rigid-ion Morse (force field) run on barium aluminate (space group No. 5), -1.2% uniaxial strain parallel to [001] (remark: doubtful) finished: strain energy Es = -0.143 meV/atom, applied uniaxial stress (σ > 0 for tension) = 0.066 GPa